Within r2SCAN+rVV10, Tl₂ZnGeCl₆ in R-3 is found to have a distance to the next valence band of 1.15 eV.
Within r2SCAN+rVV10, Ba₂Au₃Bi₅ in Ibam is found to have a mean Bader charge (Ba) of 1.33 e, a mean Bader charge (Au) of -0.81 e and a mean Bader charge (Bi) of -0.05 e.
La₅Ir₂Pt₂ in Cmce was studied in r2SCAN, where its wavelength (dip in reflectance) equals 410 nm and its reflectance (dip in reflectance) equals 47 %.
Within r2SCAN, CaLaPd₂Al₄ in Amm2 is found to have a states at the Fermi level per eV per atom of its element (Ca 3d) of 0.40, a states at the Fermi level per eV per atom of its element (La 5d) of 1.17, a states at the Fermi level per eV per atom of its element (La 4f) of 0.070, a states at the Fermi level per eV per atom of its element (Pd 4d) of 0.14 and a states at the Fermi level per eV per atom of its element (Al 3p) of 0.49.